Relaxed structures from a DFT study of these cases:
- Si on Ga's site with added H near the interface of pseudomorphic Al0.25Ga0.75N on GaN(0001)
- Si on Ga's site near the interface of pseudomorphic Al0.25Ga0.75N on GaN(0001)

They can include metastable forms and reference structures, such as a clean host or a free molecule. Learned potentials proposed many of the starting structures, and made any amorphous part.

A periodic cell (Al20Ga139HN160Si, charge +1, net moment 1 μB), relaxed in r2SCAN:
321
Lattice="12.7344 0 0 0 11.0283 0 0 0 25.7721" pbc="T T T"
N 0.004 1.836 0.718
N 3.188 1.836 0.668
N 6.37 1.84 0.71
N 9.554 1.837 0.665
N 1.595 4.592 0.715
N 4.782 4.592 0.708
N 7.961 4.592 0.71
N 11.147 4.592 0.71
N 0.003 7.349 0.668
N 6.371 7.349 0.663
N 3.188 7.351 0.71
N 9.552 7.351 0.712
N 1.597 10.105 0.714
N 4.778 10.106 0.71
N 7.963 10.105 0.71
N 11.143 10.104 0.714
Ga 1.601 0.919 1.342
Ga 4.774 0.92 1.339
Ga 7.967 0.92 1.337
Ga 11.139 0.919 1.34
Ga 3.188 3.668 1.339
Ga 9.554 3.668 1.34
Ga 1.59 6.434 1.34
Ga 4.784 6.434 1.338
Ga 7.956 6.433 1.341
Ga 11.15 6.433 1.34
Ga 0.003 9.181 1.341
Ga 6.37 9.181 1.339
Ga 0.003 3.674 1.351
Ga 6.37 3.675 1.351
Ga 3.187 9.188 1.35
Ga 9.552 9.187 1.353
N 1.594 0.919 3.296
N 4.774 0.92 3.293
N 7.961 0.92 3.292
N 11.14 0.919 3.294
N -0.001 3.676 3.302
N 3.184 3.674 3.293
N 6.367 3.676 3.301
N 9.55 3.674 3.294
N 1.589 6.434 3.294
N 4.777 6.434 3.293
N 7.957 6.433 3.294
N 11.143 6.434 3.294
N -0.001 9.187 3.295
N 3.184 9.19 3.3
N 6.367 9.187 3.293
N 9.55 9.189 3.302
Ga -0.001 1.837 3.932
Ga 3.184 1.838 3.934
Ga 6.367 1.837 3.93
Ga 9.55 1.838 3.935
Ga 1.592 4.595 3.931
Ga 4.774 4.595 3.931
Ga 7.96 4.595 3.932
Ga 11.141 4.595 3.932
Ga -0.001 7.352 3.935
Ga 3.183 7.351 3.93
Ga 6.367 7.352 3.934
Ga 9.55 7.351 3.932
Ga 1.591 10.109 3.932
Ga 4.776 10.109 3.93
Ga 7.957 10.11 3.93
Ga 11.143 10.11 3.932
N 3.18 1.84 5.888
N 6.365 1.839 5.887
N 9.548 1.84 5.89
N 12.73 1.839 5.888
N 1.587 4.597 5.888
N 4.771 4.597 5.886
N 7.956 4.597 5.889
N 11.138 4.596 5.888
N 3.179 7.354 5.886
N 6.364 7.354 5.889
N 9.547 7.353 5.889
N 12.73 7.353 5.89
N 1.588 10.11 5.888
N 4.772 10.111 5.886
N 7.956 10.112 5.886
N 11.14 10.111 5.888
Ga 1.587 0.92 6.52
Ga 4.772 0.92 6.519
Ga 7.956 0.921 6.522
Ga 11.139 0.92 6.523
Ga 3.179 3.678 6.52
Ga 6.363 3.678 6.521
Ga 9.547 3.678 6.522
Ga 12.729 3.678 6.522
Ga 1.588 6.435 6.522
Ga 4.769 6.435 6.518
Ga 7.955 6.435 6.522
Ga 11.139 6.433 6.522
Ga 3.18 9.192 6.521
Ga 6.364 9.195 6.519
Ga 9.547 9.193 6.52
Ga 12.73 9.191 6.523
N 1.585 0.921 8.477
N 4.769 0.923 8.476
N 7.955 0.923 8.481
N 11.135 0.922 8.482
N 3.174 3.68 8.477
N 6.359 3.68 8.482
N 9.544 3.68 8.481
N 12.724 3.68 8.483
N 1.584 6.437 8.48
N 4.765 6.438 8.474
N 7.952 6.438 8.481
N 11.136 6.434 8.48
N 3.177 9.193 8.481
N 6.361 9.199 8.476
N 9.544 9.196 8.48
N 12.726 9.192 8.481
Ga 3.176 1.841 9.106
Ga 6.36 1.839 9.107
Ga 9.545 1.843 9.114
Ga 12.729 1.839 9.11
Ga 1.583 4.599 9.11
Ga 4.763 4.602 9.106
Ga 7.953 4.598 9.108
Ga 11.132 4.598 9.117
Ga 3.175 7.354 9.112
Ga 6.354 7.361 9.098
Ga 9.548 7.357 9.104
Ga 12.726 7.354 9.112
Ga 1.583 10.113 9.11
Ga 4.769 10.115 9.11
Ga 7.952 10.114 9.112
Ga 11.137 10.113 9.113
N 3.175 1.842 11.062
N 6.36 1.839 11.067
N 9.545 1.848 11.076
N 12.728 1.838 11.069
N 1.579 4.601 11.07
N 4.756 4.608 11.068
N 7.948 4.604 11.074
N 11.125 4.599 11.084
N 3.172 7.354 11.075
N 6.346 7.368 11.054
N 9.548 7.36 11.065
N 12.72 7.352 11.072
N 1.579 10.113 11.07
N 4.768 10.118 11.071
N 7.95 10.117 11.077
N 11.136 10.113 11.075
Ga 1.586 0.922 11.703
Ga 4.764 0.927 11.701
Ga 7.954 0.928 11.705
Ga 11.137 0.923 11.705
Ga 3.168 3.677 11.697
Ga 6.345 3.68 11.674
Ga 9.535 3.681 11.716
Ga 12.724 3.675 11.694
Ga 1.578 6.436 11.706
Ga 4.766 6.444 11.704
Ga 11.13 6.437 11.71
Ga 7.942 6.458 11.661
Ga 3.173 9.196 11.691
Ga 6.356 9.2 11.703
Ga 9.542 9.196 11.696
Ga 12.727 9.19 11.705
N 6.332 3.686 13.626
N 12.717 3.671 13.644
N 7.901 6.497 13.613
N 3.175 9.197 13.643
N 1.618 0.936 13.668
N 4.741 0.949 13.667
N 7.986 0.949 13.673
N 11.109 0.936 13.667
N 3.163 3.642 13.658
N 9.506 3.662 13.712
N 1.545 6.452 13.673
N 4.801 6.467 13.683
N 11.143 6.451 13.692
N 12.726 9.149 13.669
N 6.355 9.172 13.675
N 9.537 9.189 13.66
Ga 7.893 4.657 14.188
Al 3.175 1.842 14.265
Al 9.552 1.835 14.279
Ga 12.732 1.833 14.284
Ga 6.363 1.853 14.272
Ga 1.576 4.594 14.277
Ga 4.74 4.604 14.27
Ga 11.134 4.587 14.294
Ga 9.515 7.35 14.26
Al 12.716 7.349 14.273
Ga 3.165 7.363 14.277
Al 6.357 7.378 14.256
Ga 1.582 10.109 14.28
Ga 4.761 10.125 14.275
Ga 7.949 10.127 14.283
Ga 11.139 10.104 14.278
N 7.543 4.971 16.135
N 9.626 1.727 16.166
N 0.016 1.847 16.248
N 3.188 1.837 16.163
N 6.39 1.925 16.234
N 1.571 4.576 16.234
N 4.726 4.597 16.228
N 11.268 4.558 16.245
N 12.698 7.327 16.171
N 3.179 7.4 16.237
N 6.43 7.394 16.21
N 11.11 10.014 16.236
N 1.617 10.077 16.24
N 4.74 10.111 16.237
N 7.984 10.113 16.244
N 9.379 7.306 16.279
H 8.402 4.396 16.479
Ga 1.614 0.904 16.85
Ga 4.778 0.944 16.842
Al 6.255 3.718 16.835
Ga 1.576 6.427 16.845
Ga 4.752 6.44 16.844
Si 7.854 6.561 16.828
Al 3.181 9.199 16.843
Al 9.522 9.187 16.844
Ga 11.191 0.831 16.858
Ga 7.983 0.948 16.856
Al 0.062 3.652 16.853
Ga 3.157 3.661 16.851
Ga 11.127 6.39 16.862
Ga 0.008 9.15 16.851
Ga 6.358 9.253 16.86
Ga 9.826 3.476 16.955
N 7.911 6.46 18.611
N 0.028 3.661 18.743
N 6.379 3.684 18.71
N 3.191 9.19 18.732
N 9.55 9.182 18.727
N 1.641 0.928 18.805
N 4.758 0.944 18.796
N 8.009 0.941 18.808
N 11.133 0.908 18.812
N 3.197 3.632 18.806
N 1.562 6.443 18.8
N 11.172 6.439 18.803
N 4.808 6.453 18.789
N 0.01 9.137 18.804
N 6.369 9.162 18.803
N 9.627 3.595 18.888
Ga 0.019 1.829 19.424
Al 3.195 1.834 19.413
Ga 6.381 1.846 19.408
Ga 1.605 4.586 19.424
Ga 4.786 4.594 19.414
Ga 7.986 4.563 19.357
Al 0.008 7.343 19.412
Ga 3.18 7.362 19.41
Al 6.354 7.361 19.381
Ga 9.557 7.357 19.386
Ga 1.604 10.099 19.416
Ga 4.769 10.114 19.416
Ga 7.969 10.109 19.417
Ga 11.151 10.083 19.422
Al 9.579 1.794 19.453
Ga 11.2 4.585 19.455
N 3.195 1.832 21.298
N 9.563 1.815 21.325
N 7.941 4.581 21.314
N 0.006 7.343 21.295
N 6.385 7.34 21.261
N 9.545 7.377 21.334
N 0.01 1.867 21.375
N 6.38 1.876 21.359
N 1.572 4.57 21.373
N 4.82 4.574 21.359
N 11.199 4.575 21.392
N 3.192 7.386 21.362
N 1.631 10.084 21.368
N 4.75 10.087 21.366
N 7.998 10.084 21.364
N 11.116 10.074 21.37
Ga 1.611 0.916 21.981
Ga 4.78 0.921 21.977
Ga 7.969 0.914 21.986
Ga 11.152 0.907 21.992
Al 0.018 3.666 21.992
Ga 3.196 3.662 21.979
Al 6.382 3.677 21.96
Ga 9.563 3.661 21.965
Ga 1.593 6.431 21.979
Ga 4.792 6.434 21.966
Ga 7.958 6.427 21.969
Ga 11.155 6.436 21.979
Ga 0.01 9.173 21.98
Al 3.191 9.186 21.977
Ga 6.374 9.174 21.967
Al 9.553 9.18 21.971
N 1.635 0.934 23.931
N 4.749 0.936 23.927
N 7.997 0.932 23.933
N 11.117 0.931 23.938
N 3.194 3.632 23.928
N 9.554 3.633 23.919
N 0.01 3.669 23.876
N 6.38 3.675 23.851
N 1.563 6.449 23.929
N 7.929 6.447 23.916
N 4.819 6.451 23.917
N 11.18 6.453 23.927
N 0.007 9.145 23.93
N 6.373 9.142 23.918
N 3.19 9.186 23.864
N 9.555 9.181 23.859
Ga 0.009 1.836 24.543
Al 3.192 1.834 24.545
Ga 6.374 1.842 24.534
Al 9.557 1.834 24.541
Ga 1.597 4.589 24.54
Ga 4.79 4.59 24.53
Ga 7.963 4.588 24.534
Ga 11.152 4.589 24.533
Al 0.006 7.348 24.546
Al 6.373 7.347 24.54
Ga 3.191 7.353 24.534
Ga 9.554 7.352 24.537
Ga 1.602 10.102 24.538
Ga 4.778 10.103 24.532
Ga 7.967 10.099 24.534
Ga 11.143 10.098 24.538

A periodic cell (Al20Ga139HN160Si, charge +2), relaxed in r2SCAN:
321
Lattice="12.7344 0 0 0 11.0283 0 0 0 25.7721" pbc="T T T"
N 3.183 1.838 0.667
N 6.367 1.841 0.71
N 9.55 1.839 0.666
N 12.733 1.84 0.714
N 1.589 4.594 0.715
N 4.777 4.595 0.71
N 7.957 4.596 0.712
N 11.142 4.595 0.711
N 3.184 7.354 0.712
N 6.368 7.352 0.665
N 9.55 7.354 0.712
N 12.732 7.352 0.666
N 1.592 10.108 0.714
N 4.774 10.108 0.711
N 7.96 10.108 0.708
N 11.138 10.108 0.711
Ga 1.596 0.922 1.343
Ga 4.77 0.923 1.341
Ga 7.963 0.922 1.34
Ga 11.135 0.922 1.343
Ga 3.183 3.67 1.342
Ga 9.55 3.671 1.343
Ga 1.586 6.437 1.342
Ga 4.78 6.437 1.342
Ga 7.953 6.437 1.344
Ga 11.147 6.437 1.344
Ga 6.367 9.185 1.341
Ga 12.732 9.184 1.342
Ga 6.366 3.677 1.354
Ga 12.733 3.676 1.355
Ga 3.183 9.191 1.353
Ga 9.549 9.191 1.355
N 1.591 0.921 3.296
N 4.772 0.921 3.294
N 7.959 0.921 3.293
N 11.138 0.921 3.295
N 3.182 3.675 3.295
N 6.366 3.677 3.302
N 9.549 3.675 3.295
N 12.732 3.677 3.303
N 1.588 6.436 3.295
N 4.776 6.436 3.295
N 7.956 6.436 3.296
N 11.142 6.435 3.296
N 3.182 9.191 3.302
N 6.366 9.189 3.294
N 9.549 9.191 3.303
N 12.732 9.189 3.295
Ga 3.182 1.839 3.935
Ga 6.366 1.838 3.931
Ga 9.549 1.839 3.935
Ga 12.732 1.838 3.932
Ga 1.591 4.597 3.932
Ga 4.773 4.597 3.931
Ga 7.958 4.597 3.933
Ga 11.14 4.597 3.933
Ga 3.182 7.353 3.932
Ga 6.365 7.354 3.936
Ga 9.549 7.353 3.934
Ga 12.732 7.353 3.936
Ga 1.589 10.111 3.932
Ga 4.774 10.111 3.931
Ga 7.956 10.111 3.932
Ga 11.141 10.111 3.933
N 3.181 1.84 5.89
N 6.365 1.839 5.888
N 9.548 1.84 5.891
N 12.731 1.84 5.89
N 1.589 4.597 5.89
N 4.773 4.597 5.888
N 7.957 4.597 5.89
N 11.14 4.598 5.89
N 3.181 7.353 5.889
N 6.365 7.354 5.891
N 9.549 7.354 5.891
N 12.731 7.354 5.892
N 1.588 10.111 5.889
N 4.773 10.111 5.888
N 7.957 10.112 5.889
N 11.14 10.111 5.89
Ga 1.589 0.92 6.519
Ga 4.773 0.921 6.519
Ga 7.956 0.921 6.521
Ga 11.14 0.921 6.52
Ga 3.181 3.678 6.519
Ga 6.364 3.678 6.518
Ga 9.549 3.678 6.52
Ga 12.731 3.678 6.521
Ga 1.589 6.435 6.52
Ga 4.772 6.434 6.518
Ga 7.957 6.435 6.52
Ga 11.14 6.435 6.522
Ga 3.181 9.192 6.519
Ga 6.364 9.194 6.518
Ga 9.548 9.193 6.521
Ga 12.731 9.192 6.521
N 1.588 0.921 8.479
N 4.773 0.921 8.479
N 7.956 0.923 8.483
N 11.139 0.921 8.482
N 3.181 3.679 8.479
N 6.364 3.679 8.481
N 9.549 3.679 8.482
N 12.73 3.678 8.485
N 1.588 6.436 8.482
N 4.771 6.435 8.479
N 7.956 6.436 8.483
N 11.139 6.435 8.485
N 3.181 9.193 8.482
N 6.364 9.195 8.479
N 9.546 9.194 8.486
N 12.73 9.192 8.483
Ga 3.181 1.84 9.102
Ga 6.363 1.841 9.107
Ga 9.548 1.841 9.106
Ga 12.731 1.838 9.107
Ga 1.591 4.597 9.105
Ga 4.771 4.598 9.106
Ga 7.956 4.596 9.102
Ga 11.139 4.598 9.11
Ga 3.18 7.354 9.106
Ga 6.361 7.357 9.098
Ga 9.549 7.355 9.105
Ga 12.731 7.354 9.107
Ga 1.587 10.112 9.105
Ga 4.773 10.113 9.106
Ga 7.953 10.114 9.107
Ga 11.14 10.113 9.108
N 3.181 1.839 11.064
N 6.362 1.843 11.073
N 9.548 1.846 11.072
N 12.73 1.835 11.072
N 1.592 4.597 11.07
N 4.771 4.599 11.075
N 7.958 4.598 11.071
N 11.137 4.601 11.084
N 3.181 7.352 11.073
N 6.359 7.359 11.062
N 9.548 7.355 11.079
N 12.729 7.353 11.076
N 1.584 10.111 11.07
N 4.775 10.114 11.073
N 7.949 10.116 11.077
N 11.139 10.114 11.076
Ga 1.592 0.92 11.694
Ga 4.77 0.923 11.696
Ga 7.955 0.929 11.695
Ga 11.136 0.924 11.699
Ga 0.002 3.674 11.682
Ga 3.181 3.673 11.694
Ga 6.363 3.681 11.687
Ga 9.544 3.679 11.698
Ga 1.59 6.433 11.693
Ga 4.773 6.437 11.694
Ga 7.945 6.437 11.669
Ga 11.14 6.438 11.696
Ga 3.179 9.194 11.682
Ga 6.36 9.191 11.698
Ga 9.544 9.2 11.682
Ga 12.731 9.193 11.697
N 0.001 3.672 13.643
N 7.914 6.458 13.643
N 3.18 9.194 13.639
N 1.623 0.933 13.662
N 4.746 0.941 13.667
N 11.1 0.94 13.673
N 7.985 0.95 13.664
N 3.183 3.639 13.665
N 6.372 3.691 13.656
N 9.539 3.659 13.689
N 1.561 6.448 13.667
N 4.809 6.454 13.673
N 11.158 6.459 13.702
N 6.361 9.149 13.682
N 9.536 9.195 13.653
N 12.726 9.155 13.673
Al 6.365 7.349 14.247
Al 0.007 7.356 14.246
Ga 9.52 7.356 14.203
Ga 0.001 1.825 14.262
Al 3.182 1.835 14.259
Ga 6.362 1.848 14.27
Al 9.543 1.848 14.264
Ga 1.595 4.591 14.268
Ga 4.766 4.596 14.268
Ga 7.951 4.623 14.255
Ga 11.151 4.589 14.252
Ga 3.186 7.359 14.255
Ga 1.589 10.109 14.272
Ga 4.767 10.115 14.269
Ga 7.941 10.131 14.262
Ga 11.136 10.111 14.269
N 0.006 1.821 16.226
N 3.185 1.827 16.159
N 6.368 1.917 16.232
N 9.536 1.878 16.167
N 11.214 4.512 16.228
N 1.565 4.57 16.239
N 4.798 4.582 16.232
N 6.443 7.286 16.203
N 0.063 7.356 16.155
N 3.23 7.399 16.223
N 9.199 7.434 16.236
N 1.619 10.072 16.235
N 4.75 10.088 16.233
N 7.946 10.146 16.225
N 11.08 10.066 16.235
N 7.919 4.754 16.285
Ga 1.611 0.895 16.843
Ga 4.775 0.931 16.84
Ga 11.123 0.922 16.841
Ga 7.944 0.966 16.847
Al 0.052 3.583 16.836
Ga 3.19 3.65 16.844
Al 6.345 3.701 16.844
Ga 1.692 6.429 16.844
H 9.973 7.045 16.768
Al 3.188 9.197 16.841
Al 9.476 9.293 16.847
Ga 9.554 3.693 16.862
Ga 4.771 6.416 16.853
Si 7.83 6.434 16.85
Ga 6.361 9.211 16.85
Ga 12.728 9.197 16.857
Ga 11.643 6.159 16.987
N 7.911 6.456 18.623
N 0.002 3.669 18.722
N 6.364 3.683 18.723
N 3.183 9.189 18.727
N 9.543 9.192 18.714
N 1.627 0.934 18.796
N 4.745 0.94 18.792
N 7.988 0.944 18.796
N 11.103 0.937 18.791
N 3.184 3.635 18.796
N 9.547 3.647 18.797
N 11.201 6.436 18.8
N 1.563 6.45 18.792
N 4.806 6.45 18.794
N 6.365 9.155 18.789
N 12.73 9.152 18.801
Ga 0.004 1.829 19.418
Al 3.184 1.835 19.411
Ga 6.361 1.846 19.416
Al 9.546 1.832 19.411
Ga 1.592 4.584 19.419
Ga 4.773 4.588 19.419
Ga 7.943 4.578 19.399
Al 0.032 7.374 19.442
Ga 3.188 7.367 19.423
Al 6.348 7.365 19.39
Ga 9.551 7.372 19.379
Ga 1.602 10.108 19.418
Ga 4.762 10.113 19.414
Ga 7.953 10.118 19.419
Ga 11.137 10.111 19.415
Ga 11.152 4.548 19.451
N 3.184 1.836 21.292
N 9.55 1.841 21.289
N 7.926 4.589 21.336
N 6.381 7.346 21.263
N 0.003 7.352 21.304
N 9.547 7.38 21.314
N -0.001 1.873 21.362
N 6.368 1.879 21.36
N 1.558 4.575 21.363
N 4.807 4.577 21.36
N 11.177 4.572 21.373
N 3.187 7.389 21.364
N 1.625 10.088 21.363
N 4.744 10.089 21.359
N 7.991 10.09 21.357
N 11.107 10.088 21.358
Ga 1.601 0.922 21.982
Ga 4.769 0.923 21.98
Ga 7.964 0.925 21.98
Ga 11.133 0.923 21.981
Al 0.006 3.669 21.987
Ga 3.184 3.664 21.982
Al 6.365 3.678 21.973
Ga 9.544 3.666 21.982
Ga 1.592 6.432 21.989
Ga 4.787 6.436 21.975
Ga 7.952 6.438 21.978
Ga 11.15 6.436 21.978
Ga 0.001 9.188 21.987
Al 3.185 9.191 21.981
Ga 6.367 9.18 21.973
Al 9.549 9.188 21.967
N 1.626 0.939 23.927
N 4.742 0.939 23.925
N 7.994 0.938 23.924
N 11.106 0.938 23.925
N 3.184 3.636 23.926
N 9.547 3.637 23.922
N 0 3.675 23.867
N 6.37 3.678 23.857
N 1.558 6.452 23.93
N 4.814 6.455 23.92
N 7.926 6.454 23.917
N 11.174 6.454 23.919
N 6.367 9.147 23.918
N -0.001 9.151 23.928
N 3.184 9.19 23.864
N 9.55 9.183 23.85
Ga -0.001 1.84 24.542
Al 3.184 1.838 24.547
Ga 6.367 1.844 24.537
Al 9.549 1.837 24.546
Ga 1.589 4.591 24.543
Ga 4.781 4.593 24.537
Ga 7.954 4.594 24.541
Ga 11.146 4.592 24.539
Al 0 7.353 24.547
Ga 3.186 7.358 24.539
Al 6.368 7.353 24.545
Ga 9.55 7.357 24.541
Ga 1.597 10.107 24.541
Ga 4.772 10.107 24.538
Ga 7.963 10.104 24.534
Ga 11.135 10.105 24.538

A periodic cell (Al20Ga139HN160Si), relaxed in r2SCAN:
321
Lattice="12.7344 0 0 0 11.0283 0 0 0 25.7721" pbc="T T T"
N 3.179 1.834 0.663
N 6.362 1.838 0.707
N 9.545 1.835 0.663
N 12.729 1.835 0.71
N 1.586 4.59 0.709
N 4.773 4.591 0.704
N 7.952 4.591 0.709
N 11.138 4.59 0.705
N 3.18 7.35 0.706
N 6.362 7.348 0.663
N 12.729 7.348 0.66
N 9.545 7.35 0.706
N 1.589 10.104 0.708
N 4.769 10.105 0.707
N 7.955 10.104 0.704
N 11.135 10.104 0.705
Ga 1.592 0.918 1.333
Ga 4.765 0.918 1.333
Ga 7.958 0.918 1.331
Ga 11.132 0.918 1.332
Ga 3.179 3.667 1.332
Ga 6.361 3.673 1.345
Ga 9.546 3.667 1.333
Ga 12.729 3.672 1.343
Ga 1.581 6.433 1.331
Ga 4.775 6.432 1.333
Ga 7.949 6.433 1.334
Ga 11.142 6.432 1.331
Ga 3.179 9.186 1.343
Ga 6.362 9.181 1.332
Ga 9.545 9.187 1.343
Ga 12.729 9.181 1.33
N 1.589 0.917 3.289
N 4.769 0.917 3.288
N 7.955 0.917 3.287
N 11.136 0.917 3.288
N 3.179 3.671 3.288
N 6.362 3.673 3.296
N 9.546 3.671 3.288
N 12.729 3.673 3.295
N 1.585 6.431 3.288
N 4.772 6.431 3.289
N 7.952 6.431 3.289
N 11.139 6.431 3.287
N 3.179 9.187 3.295
N 6.362 9.185 3.288
N 9.546 9.187 3.295
N 12.729 9.185 3.287
Ga 3.179 1.835 3.93
Ga 6.362 1.833 3.927
Ga 9.546 1.834 3.929
Ga 12.729 1.834 3.925
Ga 1.588 4.593 3.925
Ga 4.77 4.592 3.927
Ga 7.955 4.592 3.926
Ga 11.137 4.593 3.925
Ga 3.179 7.348 3.926
Ga 6.362 7.349 3.93
Ga 9.546 7.348 3.926
Ga 12.73 7.349 3.928
Ga 1.586 10.106 3.926
Ga 4.771 10.107 3.926
Ga 7.953 10.107 3.926
Ga 11.139 10.107 3.925
N 3.18 1.835 5.884
N 6.363 1.834 5.883
N 9.546 1.835 5.883
N 12.73 1.835 5.881
N 1.589 4.592 5.881
N 4.771 4.592 5.882
N 7.954 4.592 5.882
N 11.138 4.593 5.88
N 3.18 7.349 5.881
N 9.546 7.35 5.881
N 12.73 7.35 5.882
N 6.362 7.35 5.884
N 1.588 10.107 5.881
N 4.772 10.107 5.882
N 7.954 10.107 5.881
N 11.139 10.107 5.881
Ga 1.587 0.916 6.518
Ga 4.772 0.916 6.522
Ga 7.954 0.916 6.521
Ga 11.138 0.917 6.519
Ga 3.18 3.673 6.52
Ga 6.362 3.672 6.519
Ga 9.547 3.674 6.517
Ga 12.73 3.674 6.517
Ga 1.588 6.431 6.519
Ga 4.77 6.429 6.518
Ga 7.954 6.43 6.518
Ga 11.138 6.43 6.517
Ga 3.18 9.188 6.519
Ga 6.363 9.189 6.519
Ga 9.546 9.189 6.518
Ga 12.73 9.188 6.518
N 1.588 0.917 8.472
N 4.772 0.915 8.477
N 7.954 0.916 8.476
N 11.138 0.919 8.474
N 3.181 3.673 8.475
N 6.361 3.672 8.477
N 9.547 3.675 8.471
N 12.729 3.675 8.473
N 1.589 6.431 8.473
N 4.771 6.429 8.473
N 7.954 6.43 8.474
N 11.139 6.431 8.471
N 3.182 9.189 8.476
N 6.363 9.19 8.473
N 9.546 9.19 8.475
N 12.73 9.189 8.473
Ga 3.18 1.834 9.112
Ga 6.363 1.833 9.117
Ga 9.546 1.838 9.11
Ga 12.732 1.836 9.11
Ga 1.589 4.592 9.109
Ga 4.771 4.593 9.115
Ga 7.956 4.59 9.107
Ga 11.137 4.594 9.111
Ga 3.181 7.35 9.111
Ga 9.548 7.35 9.106
Ga 6.36 7.352 9.105
Ga 12.73 7.35 9.107
Ga 1.588 10.109 9.11
Ga 4.774 10.107 9.117
Ga 7.954 10.107 9.115
Ga 11.139 10.109 9.111
N 0 1.838 11.064
N 3.182 1.833 11.065
N 6.365 1.832 11.075
N 9.543 1.843 11.063
N 1.591 4.591 11.063
N 4.771 4.594 11.075
N 7.956 4.589 11.062
N 11.134 4.596 11.068
N 3.185 7.349 11.066
N 9.546 7.348 11.06
N 12.731 7.349 11.059
N 6.358 7.354 11.057
N 1.589 10.11 11.063
N 4.779 10.106 11.076
N 7.953 10.107 11.073
N 11.139 10.113 11.066
Ga 1.588 0.917 11.71
Ga 4.771 0.915 11.712
Ga 7.96 0.915 11.714
Ga 11.137 0.928 11.699
Ga 3.178 3.669 11.707
Ga 6.365 3.672 11.7
Ga 9.546 3.678 11.712
Ga 12.729 3.678 11.698
Ga 1.591 6.429 11.695
Ga 4.775 6.433 11.711
Ga 7.947 6.43 11.677
Ga 11.138 6.435 11.705
Ga 3.179 9.19 11.7
Ga 6.367 9.184 11.719
Ga 9.549 9.186 11.696
Ga 12.732 9.189 11.7
N 11.103 0.961 13.648
N 12.726 3.687 13.644
N 1.571 6.444 13.645
N 7.907 6.44 13.624
N 3.18 9.19 13.647
N 9.552 9.175 13.645
N 1.616 0.934 13.669
N 4.746 0.929 13.673
N 7.992 0.929 13.675
N 3.181 3.632 13.666
N 6.369 3.673 13.658
N 9.54 3.659 13.682
N 4.811 6.448 13.68
N 11.159 6.461 13.666
N 6.374 9.14 13.691
N 12.731 9.157 13.65
Al 0.01 7.35 14.249
Al 3.179 1.828 14.274
Ga 6.37 1.828 14.289
Ga 12.729 1.847 14.284
Al 9.546 1.851 14.273
Ga 1.589 4.595 14.282
Ga 4.766 4.586 14.283
Ga 7.95 4.613 14.273
Ga 11.143 4.615 14.306
Al 6.377 7.335 14.269
Ga 9.514 7.332 14.258
Ga 3.18 7.351 14.28
Ga 1.579 10.104 14.3
Ga 4.776 10.1 14.288
Ga 7.978 10.1 14.311
Ga 11.143 10.13 14.26
N 0.06 7.322 16.11
N 3.187 1.818 16.166
N 0.002 1.899 16.238
N 6.382 1.879 16.244
N 9.528 1.892 16.167
N 1.57 4.57 16.238
N 4.798 4.564 16.238
N 6.467 7.262 16.212
N 9.315 7.253 16.213
N 3.216 7.383 16.237
N 1.607 10.076 16.25
N 4.77 10.065 16.245
N 11.104 10.18 16.179
N 11.169 4.629 16.257
N 7.897 4.715 16.285
N 8.041 10.065 16.262
Ga 1.583 0.907 16.842
Ga 4.777 0.911 16.844
Ga 7.983 0.906 16.849
Ga 11.128 0.958 16.829
Ga 3.174 3.648 16.844
Al 6.352 3.678 16.846
Al 12.727 3.7 16.842
Ga 1.599 6.43 16.832
Si 7.917 6.42 16.822
Al 3.177 9.187 16.841
Ga 9.566 3.716 16.853
Ga 4.776 6.411 16.852
Ga 11.135 6.555 16.888
Al 9.659 9.106 16.888
Ga 12.65 9.146 16.854
Ga 6.413 9.183 16.852
H 11.051 8.232 17.412
N 7.911 6.447 18.623
N 6.357 3.676 18.729
N 12.731 3.667 18.735
N 3.181 9.186 18.732
N 1.622 0.936 18.8
N 4.739 0.934 18.8
N 7.979 0.941 18.805
N 11.1 0.937 18.794
N 3.178 3.633 18.801
N 9.538 3.634 18.801
N 1.553 6.449 18.796
N 4.801 6.445 18.798
N 6.357 9.147 18.799
N 0.013 9.161 18.829
N 9.5 9.209 18.787
N 11.167 6.401 18.858
Al 3.176 1.833 19.403
Ga 6.359 1.841 19.406
Al 9.542 1.83 19.403
Ga 12.73 1.835 19.402
Ga 1.577 4.589 19.405
Ga 4.767 4.585 19.408
Ga 7.946 4.582 19.383
Ga 11.147 4.566 19.426
Al 12.725 7.35 19.411
Ga 3.171 7.358 19.404
Al 6.357 7.351 19.374
Ga 9.562 7.365 19.388
Ga 1.596 10.106 19.409
Ga 4.76 10.1 19.404
Ga 7.941 10.117 19.425
Ga 11.13 10.099 19.406
N 3.18 1.834 21.293
N 9.541 1.834 21.293
N 7.918 4.584 21.336
N 6.374 7.341 21.262
N 12.73 7.347 21.302
N 9.531 7.379 21.346
N 6.36 1.877 21.362
N 12.729 1.869 21.364
N 1.553 4.571 21.364
N 4.801 4.573 21.361
N 11.169 4.559 21.381
N 3.181 7.386 21.362
N 1.625 10.089 21.371
N 4.738 10.084 21.362
N 7.974 10.093 21.38
N 11.102 10.088 21.369
Ga 1.593 0.918 21.969
Ga 4.763 0.918 21.967
Ga 7.956 0.923 21.974
Ga 11.13 0.919 21.968
Ga 3.176 3.663 21.968
Al 6.361 3.676 21.961
Ga 9.541 3.663 21.966
Al 12.731 3.666 21.974
Ga 1.58 6.432 21.97
Ga 4.78 6.434 21.958
Ga 7.946 6.433 21.972
Ga 11.141 6.428 21.958
Al 3.178 9.187 21.97
Ga 6.359 9.174 21.965
Al 9.539 9.187 21.959
Ga 12.73 9.181 21.965
N 1.622 0.936 23.927
N 4.736 0.935 23.924
N 7.987 0.937 23.928
N 11.101 0.937 23.925
N 3.18 3.632 23.924
N 9.539 3.632 23.922
N 6.364 3.674 23.854
N 12.731 3.671 23.866
N 1.553 6.448 23.926
N 7.917 6.448 23.922
N 11.169 6.45 23.918
N 4.808 6.45 23.916
N 6.359 9.141 23.921
N 12.729 9.147 23.924
N 3.179 9.185 23.862
N 9.544 9.183 23.855
Al 3.179 1.834 24.536
Ga 6.361 1.84 24.526
Al 9.544 1.835 24.537
Ga 12.729 1.837 24.529
Ga 1.584 4.589 24.529
Ga 4.775 4.59 24.523
Ga 7.949 4.589 24.53
Ga 11.14 4.589 24.523
Al 6.361 7.347 24.538
Al 12.728 7.348 24.532
Ga 3.18 7.352 24.525
Ga 9.546 7.353 24.526
Ga 1.59 10.103 24.526
Ga 4.766 10.102 24.527
Ga 7.956 10.101 24.522
Ga 11.132 10.102 24.523
